bare GaN(101̄0), band of the Ga-N stretch of N bonded to three Ga and Hf (one mode per cell) at the reacting site after the step Hf(NMe2)4 → Hf(NMe2)3* + NMe2*, supercell cross-section 1.0 nm² by DFT-PBEsol (remark: the product may have lower forms) -> harmonic vibrational frequency 519 cm⁻¹